DFT results

Mo4S7Se (Cm); optPBE-vdW; E_f -0.97 eV per atom
Nb1 Pt4 (I4/m); MACE-MPA-0 (machine-learned potential); incompressibility 253 GPa
ordered Ba0.5Sr0.5Zn2 (Immm); SG4; DOS near EF (about ±0.2 eV) 0.762 states/eV per atom
Ba1 Cu2 Ge2 Lu1 (P-3m1); DFT-PBEsol; volume per atom 20.9 A^3/atom